compound & functional & ΔE$_{rxn}$ [kJ mol⁻¹] \\
\hline
formation of H$_{3}$Si–SiF(OH)–SiH$_{3}$ from SiF(OH) and H$_{3}$Si–SiH$_{3}$ by insertion & ωB97M-V (Psi4) & -91.51 \\
the insertion of Si(NH2)(SiH3) into H3Si-OH & MP2 (PySCF) & -168.18 \\
the insertion of CHF into H3Si-GeH3 & HSE06 (PySCF) & -325.07 \\
formation of H$_{3}$C–Ga(CH$_{3}$)–GeH$_{3}$ from Ga(CH$_{3}$) and H$_{3}$C–GeH$_{3}$ by insertion & CCSD(T) (PySCF, basis: cc-pV(T+d)Z) & -89.06 \\
formation of H$_{3}$Ge–SiHCl–OH from SiHCl and H$_{3}$Ge–OH by insertion & MP2 (PySCF) & -291.18 \\